Computed values

gas-phase dissociative ionization e⁻ + MoO2H(iPr-amd) → Mo(O)H(iPr-amd)⁺ + O + 2 e⁻, iPr-amd: N,N'-diisopropylacetamidinato by B2GP-PLYP-D3(BJ)//ωB97X-D3(BJ) (remark: not checked against measurements) -> 0 K thermochemical threshold energy 12.95 eV
gas-phase dissociative electron attachment e⁻ + MoCl5(OSiMe3) → MoCl5⁻ + OSiMe3 by B2GP-PLYP-D3(BJ)//ωB97X-D3(BJ) (remark: not checked against measurements) -> 0 K thermochemical threshold energy -0.95 eV
the gas-phase dissociative ionization e⁻ + Fe(acac)3 → Fe(acac)2⁺ + acac + 2 e⁻, acac: acetylacetonato by PBE0-D3(BJ)//ωB97X-D3(BJ) (remark: not checked against measurements) -> 0 K thermochemical threshold energy 8.72 eV
gas-phase dissociative electron attachment e⁻ + MoO2H(iPr-amd) → MoO2H + iPr-amd⁻, iPr-amd: N,N'-diisopropylacetamidinato by r2SCAN-D4//ωB97X-D3(BJ) (remark: not checked against measurements) -> 0 K thermochemical threshold energy 2.71 eV
gas-phase dissociative ionization e⁻ + Fe(acac) → Fe + acac⁺ (rearranged) + 2 e⁻, acac: acetylacetonato by CCSD(T)//ωB97X-D3(BJ) (remark: not checked against measurements; a ground state's spin is unsure) -> 0 K thermochemical threshold energy 11.94 eV
gas-phase dissociative ionization e⁻ + TiH(vinyl)3 → Ti(vinyl)3 + H⁺ + 2 e⁻ by B2GP-PLYP-D3(BJ)//ωB97X-D3(BJ) (remark: not checked against measurements) -> 0 K thermochemical threshold energy 16.18 eV
the gas-phase dissociative ionization e⁻ + ScEt2(NH2) → ScEt(NH2) + C2H5⁺ + 2 e⁻ by r2SCAN-D4//ωB97X-D3(BJ) (remark: not checked against measurements) -> 0 K thermochemical threshold energy 11.01 eV
gas-phase dissociative electron attachment e⁻ + Fe(cod) → Fe⁻ + cod, cod: 1,5-cyclooctadiene by r2SCAN-D4//ωB97X-D3(BJ) (remark: not checked against measurements) -> 0 K thermochemical threshold energy 1.44 eV